Calculated properties

With PET-MAD, in a cluster expansion on structures that the potential relaxed and DFT didn't, we obtain for AuInNb9 [I4mm] (pair: Au In) an anti-site defect concentration at T = 1000 K (MLIP-trained CE) of 50 % and an ordering energy from an MLIP-based cluster expansion of -6 meV/atom.